First-principles data

wurtzite AlN (P6_3mc, no. 186), Ge_Al–Zr_Al, charge +1, spin 1/2, about Cs symmetry, nucleus: Al with 4 N at 1.87 to 1.93 Å, 3.0 Å from the atom with the most spin by HSE06 (remark: this charge is never the stable one; the isotropic part lacks core polarization) => principal ²⁷Al hyperfine value (smallest in size) 20.2 MHz, principal ²⁷Al hyperfine value (middle in size) 20.8 MHz, principal ²⁷Al hyperfine value (largest in size) 21.7 MHz